Computed values

SrSi7P10 (space group P1, no. 1), Ge_{P} center (site 3 of 10), sublattice concentration 1/20
functional: MACE-MPA-0 (machine-learned potential)
energy of substitution: 0.79 eV

Nb4C2SiSn (space group P-6m2), neutral Nb-on-Si antisite, 32-atom cell
functional: MS-B86bl
mean density of states in a window of roughly ±0.4 eV centred on E_F: 0.497 states/eV per atom